{"formula": "LiNi2P2 (lithium nickel phosphide)", "sg": "I4/mmm, #139", "case": "neutral nickel vacancy (V_Ni), 25-site supercell, all Δμ = 0 relative to the elemental phases", "xc": "PBEsol", "energy of formation [eV]": 1.4}
{"formula": "Y6BS5", "sg": "C2/m", "case": "(100) surface, 9.4 Å film", "xc": "PBEsol", "electron work function [eV]": 3.3}
{"formula": "V-Pt-Ni compound VPt2Ni", "sg": "F222, #22", "xc": "r2SCAN", "mean density of states in a window of roughly ±0.4 eV centred on E_F [states/eV per atom]": 0.946}
{"formula": "MoNiB2", "sg": "P21/m", "xc": "mBEEF", "remark": "doubtful: it includes the strain energy of another functional's geometry", "E_form [eV atom⁻¹]": -0.3}
{"formula": "Mo2S3Se", "sg": "P1", "xc": "PET-OMat-S+D3(BJ) (machine-learned potential)", "volume per atom [Å3/atom]": 18}
{"formula": "Hf3ZrC4", "sg": "P4/mmm", "case": "Sc substituting for Hf (site 1 of 2), 1 in 12", "xc": "OFR2", "remark": "doubtful: it includes the strain energy of another functional's geometry", "ΔE_sub [eV]": 1.1}
{"formula": "La2NiAl4Ge2 (lanthanum nickel aluminum germanide)", "sg": "I4/mmm, #139", "case": "calcium substitutional on lanthanum (Ca_La), 1-in-8 replacement", "xc": "PBEsol", "remark": "doubtful: it relaxed to a cell whose proportions differ from the given one's by over 8%", "ΔE_sub [eV]": 0.5}
{"formula": "Ge4Se3S", "sg": "Cm, #8", "xc": "vdW-DF", "remark": "doubtful: it includes the strain energy of another functional's geometry", "ΔE_mix vs. P3m1 GeS and P3m1 GeSe [meV/atom]": 3.475}
{"formula": "alpha-SnO", "sg": "P4/nmm, #129", "case": "iron substitutional on tin (Fe_Sn), 1-in-16 replacement", "xc": "rVV10", "mean density of states in a window of roughly ±0.4 eV centred on E_F [states/eV per atom]": 0.046, "spin polarisation near the Fermi level [%]": -1.22, "total spin magnetic moment of the cell [μ_B]": 4, "largest atomic spin magnetic moment [μ_B]": 3.331}
{"formula": "HgTl2SnI4 (mercury thallium tin iodide)", "sg": "C2/m, #12", "xc": "HSE06", "E_form [eV atom⁻¹]": -0.6}
{"formula": "Fe4Co3", "sg": "R-3m", "case": "(0001) surface, 17.0 Å film", "xc": "r2SCAN", "specific surface energy [J m⁻²]": 2.6}
{"formula": "Pt2SnSi2", "sg": "P63/mmc", "case": "As substituting for Sn, 1 in 8", "xc": "BEEF-vdW", "mean density of states in a window of roughly ±0.4 eV centred on E_F [states/eV per atom]": 0.350}